[PET-OMat-S (machine-learned potential)] AlAuTi (No. 194), -0.75% biaxial strain in the (10-10) plane: energy relative to the unstrained structure = 1.322 meV atom⁻¹, average of the two in-plane principal stresses (tension taken as positive) = -1.726 GPa
[DFT (PBEsol)] ordered Y₃Ru₂Zn₀.₅Cd₀.₅ (No. 123), -0.75% uniaxial strain along [001] (remark: doubtful): energy relative to the unstrained structure = 0.245 meV atom⁻¹
[PET-OMAD-S (machine-learned potential)] Pb₂PtLaSi (No. 107), +1.2% uniaxial strain along [110]: energy relative to the unstrained structure = 0.747 meV atom⁻¹, axial stress under uniaxial loading (tensile positive) = 0.732 GPa
[DFT (PBEsol)] Al₄CuAg₂ (No. 160), -3% biaxial strain in the (0001) plane (remark: doubtful): energy relative to the unstrained structure = 16.07 meV atom⁻¹